Simulation summary

When ZnTiRuO6 (Cmmm, #65) is calculated with r2SCAN, the mass density is 5.43 g/cm³ and the atomisation energy per atom is 5.10 eV atom⁻¹.
We ran r2SCAN on Zr36Cd18N19 (P3m1, #156) and found that its modulus of elasticity in shear is 72 GPa and its Young's modulus of elasticity is 183 GPa.
When the Li3Ca2PN4 (201) surface (P21/m, #11) is calculated with r2SCAN, the IP is 2.5 eV.
We ran r2SCAN+rVV10 on Sc3Ge6SbTe12 (P-1, #2) and found that its volume is 29 Å³ per atom.